formula	space group	functional	volume [A^3/atom]
RhSr3O5	P-1, no. 2	r2SCAN meta-GGA	14.5
VMnO3	P-1, no. 2	r2SCAN+U	10.6